DFT results

* ilmenite MgTiO$_3$, (0001)-oriented surface, t$_{film}$ = 13.9 Å: r²SCAN+rVV10 conduction band minimum below the vacuum level 2.0 eV
* ZrSiO$_4$ (F$\bar{4}$3m), neutral point defect V$_{\mathrm{Si}}$, 24-atom host supercell, chemical potentials taken from the elemental phases: PBE energy of formation 14.9 eV
* Ta$_4$CN (P$\bar{3}$m1), neutral point defect V$_{\mathrm{N}}$, 24-atom host supercell, chemical potentials taken from the elemental phases: SCAN (remark: doubtful: it includes the strain energy of another functional's geometry) energy of formation 3.2 eV
* TlVO$_3$ (Pbcm), (010)-oriented surface, t$_{film}$ = 11.0 Å: PBEsol ionization potential (IP) 6.9 eV
* Pt3AuAg (P-1): EAM (force field) VRH shear modulus G 49.19 GPa, polycrystalline Young's modulus (Hill) 137.6 GPa, highest Γ-point phonon frequency of the simulation cell 200.4 cm-1, ΔE$_{mix}$ vs. C2/m Au$_4$Ag and C2/m Pt$_4$Ag 119.9 meV per atom
* vulcanite (CuTe), neutral point defect V$_{\mathrm{Cu}}$, 32-atom cell, Cu-rich growth conditions: vdW-DF (remark: doubtful: it includes the strain energy of another functional's geometry) energy of formation -0.1 eV
* W$_6$Mo (R$\bar{3}$): EAM (force field) VRH shear modulus G 154.2 GPa, polycrystalline Young's modulus (Hill) 395.6 GPa, stiffness matrix element C11 507.8 GPa, stiffness matrix element C12 200.2 GPa, stiffness matrix element C13 199.8 GPa, stiffness matrix element C33 510.0 GPa
* hexagonal La$_2$O$_3$, (10$\bar{1}$1)-oriented surface, t$_{film}$ = 11.8 Å: r2SCAN calculated bandgap energy 1.3 eV; vs lab value: bulk La2O3 (P-3m1): band gap = 5.5 eV